compound & symmetry & case & method & remark & result \\
\hline
wurtzite InN & P63mc & +1.5% biaxial strain in the (0001) plane & DFT (PBEsol) & - & strain perpendicular to the (0001) plane -1.224 % \\
ordered Sn0.25Ge0.25Si0.5O2 & No. 47 & - & DFT (PBEsol) & - & εs 19.5 \\
Mn3CoTe4 & No. 12 & - & DFT (PBE) & - & ρ 7.074 g/cm^3; mean nearest-neighbour distance 2.750 Å; cell length a 13.93 Å; b-axis lattice constant 4.070 Å; c-axis length 7.047 Å; angle β between the conventional lattice vectors a and c 120.4 deg \\
SbVBr8 & No. 3 & (010) in-plane biaxial strain of -4.5% & GW (G0W0@PBE) & doubtful: the step to a band edge, which was taken from another method's bands, may not hold here & calculated band gap Eg 1.08 eV \\